DFT results

Calculations on rhombohedral LiNaKP [R3m] with HSE06 yield a calculated smallest valence-to-conduction band gap at the same k-point of 0.771 eV.

With HSE12, we obtain for rhombohedral GaIn$_{6}$SbAs$_{6}$ [R3m] a calculated smallest valence-to-conduction band gap at the same k-point of 0.478 eV.

With HSE06, we obtain for orthorhombic ordered Al$_{2}$Hf$_{0.5}$Ti$_{0.5}$O$_{5}$ [Amm2] a calculated smallest valence-to-conduction band gap at the same k-point of 5.149 eV.

With rVV10, we obtain for orthorhombic LaIBr$_{2}$ [Cmc2$_{1}$] (+2% [100] uniaxial strain) a calculated smallest valence-to-conduction band gap at the same k-point of 2.540 eV.